CaAl2S4 (space group Cccm) | r²SCAN | volume: 22 Å³/atom
CmAsO3 (space group P21/m) | r²SCAN | electrons per atom (filled shells, Cm 6d): 1.2 | band centre from the valence band top (filled shells, Cm 6d): -3.62 eV | electrons per atom (filled shells, Cm 5f): 7.1 | band centre from the valence band top (filled shells, Cm 5f): -1.60 eV | electrons per atom (filled shells, As 4s): 1.1 | band centre from the valence band top (filled shells, As 4s): -7.45 eV
Cs2AgVCl6 (space group C2/m) | r²SCAN+U+rVV10 shifted to the HSE06 gap | refractive index at 589 nm (nearly perpendicular to the ac plane): 1.83 | refractive index at 589 nm (at 10° from a): 1.83 | refractive index at 589 nm (nearly perpendicular to the ab plane): 1.93
Ca2CuCoN2 (space group Pmmm) | HSE06 | calculated band gap: 1.3 eV
C3H5Cl3MnN2 (space group C2/c) | r²SCAN+rVV10 | electrons per atom (filled shells, H 1s): 0.6 | band centre from the valence band top (filled shells, H 1s): -8.43 eV | electrons per atom (filled shells, Cl 3p): 5.7 | band centre from the valence band top (filled shells, Cl 3p): -2.80 eV
Zn2(SeO4)(TeO3) (space group P21) | r²SCAN | elastic constant (C11): 121 GPa | elastic constant (C12): 34.6 GPa | elastic constant (C13): 42.9 GPa | elastic constant (C22): 68.9 GPa | elastic constant (C23): 30.0 GPa | elastic constant (C33): 84.5 GPa
Rb2SrCaF6 (space group P21/c) | r²SCAN shifted to the HSE06 gap | refractive index at long wavelengths: 1.43 | electronic permittivity: 2.04 | refractive index at 589 nm: 1.44 | birefringence at long wavelengths: 0.001 | birefringence at 589 nm: 0.001 | Abbe number: 99
Sc2Pd2Ge3 (space group Cmcm) | r²SCAN | permittivity at 633 nm (ε1): 4.7 | permittivity at 633 nm (ε2): 21
Mg2Pd2Zn3 (space group C2/m) | r²SCAN | resistivity times mean free path along worst axis: 20.1 ×10⁻¹⁶ Ω m²
SbAsP2 (space group R3m) | r²SCAN+rVV10 | states at Fermi level with spin-orbit coupling: 0.14 per eV per atom
C4H7N9 (space group P21/c) | r²SCAN+rVV10 | hole mass (along b): 14 m_e
FrIF4 (space group I4/mcm) | r²SCAN | field gradient Vzz (F): 15.0 ×10²¹ V/m² | field gradient's asymmetry (F): 0.25
Ag2GaAl3 (space group P63/mmc) | r²SCAN | states at the Fermi level per eV per atom of its element (Ag 4d): 0.047 | states at the Fermi level per eV per atom of its element (Ga 4s): 0.10 | states at the Fermi level per eV per atom of its element (Ga 4p): 0.19 | states at the Fermi level per eV per atom of its element (Al 3p): 0.22
La2Zr3Zn2 (space group R3m) | r²SCAN | electrons per atom (filled shells, La 5d): 2.7 | band centre from the Fermi level (filled shells, La 5d): -1.57 eV | electrons per atom (filled shells, La 4f): 0.2 | band centre from the Fermi level (filled shells, La 4f): -0.90 eV | electrons per atom (filled shells, Zr 4d): 3.1 | band centre from the Fermi level (filled shells, Zr 4d): -1.24 eV
FeNi3Ga2 (space group P-3m1) | r²SCAN | electrons per atom (filled shells, Fe 3d): 6.6 | band centre from the Fermi level (filled shells, Fe 3d): -3.48 eV | electrons per atom (filled shells, Ni 3d): 8.9 | band centre from the Fermi level (filled shells, Ni 3d): -2.22 eV | electrons per atom (filled shells, Ga 4s): 1.2 | band centre from the Fermi level (filled shells, Ga 4s): -7.74 eV
ZrFe4Ga8 (space group I4/mmm) | r²SCAN | largest spin moment within a sphere: 2.31 μB | best other order less best altermagnet: -26 meV per magnetic atom
Y2O2Te (space group Fddd) | r²SCAN | distance to the next valence band: 0.40 eV
MnRhIr4 (space group C2/m) | r²SCAN | resistivity times mean free path along worst axis: 14.8 ×10⁻¹⁶ Ω m²
Ca3Sb4 (space group Cmcm) | r²SCAN+rVV10 | permittivity at 633 nm (ε1): 4.6 | permittivity at 633 nm (ε2): 22
NaH3Se2O6 (space group P21/c) | r²SCAN shifted to the HSE06 gap | onset of direct absorption at 1 per μm: 5.96 eV | calculated onset above band gap: 0.16 eV | onset of direct absorption at 10 per μm: 6.10 eV | direct absorption at 589 nm: 0.00 per μm | efficiency of an ideal solar cell 0.5 μm thick by direct absorption: 0.0 %
Pd2AuZn6 (space group P-62m) | r²SCAN | unscreened plasma energy of free electrons: 7.05 eV | least unscreened plasma energy over polarisations: 5.68 eV | lowest plasmon: 10.86 eV | plasmonic quality −ε1/ε2 at 633 nm: 1.9 | sunlight absorbed by an opaque piece: 24 % | daylight through a 10 nm film: 37 %
NbGe2 (space group I4/mmm) | r²SCAN | resistivity times mean free path along worst axis: 17.5 ×10⁻¹⁶ Ω m²
TaW2MoB4 (space group Pmm2) | r²SCAN | volume: 11 Å³/atom
LaY3Ti4O12 (space group Pm) | r²SCAN+U | mean electron mass: 3.00 m_e
Fr2AgCoF6 (space group Immm) | r²SCAN+U | electron mass (along c): 23 m_e
BaP10 (space group Cmc21) | r²SCAN | elastic constant (C11): 155 GPa | elastic constant (C12): 9.0 GPa | elastic constant (C13): 8.0 GPa | elastic constant (C22): 40.9 GPa | elastic constant (C23): 9.0 GPa | elastic constant (C33): 57.4 GPa
RbPdHCl6 (space group P-1) | r²SCAN+rVV10 | nearest neighbours (H–Cl): 1.56 Å | nearest neighbours (Pd–Cl): 2.33 Å | nearest neighbours (Rb–Cl): 3.41 Å
Ba2FeAs2O6 (space group C2/m) | r²SCAN+U | energy of formation: -2.1 eV/atom
Li2PtCl6 (space group Pnnm) | r²SCAN | cohesive energy with spin-orbit coupling: 3.06 eV/atom
CaCu2Zn2 (space group I4/mmm) | r²SCAN | states at the Fermi level per eV per atom of its element (Ca 3d): 0.52 | states at the Fermi level per eV per atom of its element (Cu 3d): 0.074 | states at the Fermi level per eV per atom of its element (Zn 3d): 0.006
Cd4ZnSe5 (space group R3m) | HSE06 | calculated band gap: 1.6 eV
Pb2MnWO6 (space group Fm-3m) | HSE06 | calculated least direct gap: 2.51 eV | calculated band gap with spin-orbit coupling: 2.09 eV